## hexagonal AlYO$_3$ (11$\bar{2}$0) surface (space group P6$_3$cm)
band alignment (HSE06, as a correction to r²SCAN) results
ΔE$_c$ relative to GaAs (HSE06): 2.78 eV
E$_v$(GaAs) − E$_v$ at the HSE06 level: 1.55 eV
minimum carrier injection barrier from GaAs at the lowest-energy surface in HSE06: 1.55 eV